Simulation summary

According to HSE, lacunar spinel V4GeSe8 has a calculated band gap of 0.00 eV. At the GGA-PBEsol level, the (001) surface of AgCu3In (P-1) (6.1 Å film) shows a calculated band gap of 0.00 eV. At the HSE12 level, the rhombohedral Al5PAsSb3(11-20) surface (#160) (8.4 Å thick) shows a calculated band gap of 1.66 eV. At the HSE03 level, a (100) slab of paratellurite (tellurium dioxide) (9.7 Å thick) shows a calculated band gap of 3.80 eV. In the lab, bulk TeO2 (α, P41212) shows an optical gap of 3.75 eV.